Calculated properties

Task: estimate the a collision-limit estimate on r2SCAN-D4//PBE0-D3(BJ) result for the gas-phase reaction Sc(OSiMe3)3 → Sc(OSiMe3)2 + OSiMe3 (remark: not checked against measurements).
Answer: upper bound on log10(k∞/s⁻¹) at 200 °C -40.4, upper bound on log10(k∞/s⁻¹) at 300 °C -30.1 and upper bound on log10(k∞/s⁻¹) at 400 °C -22.9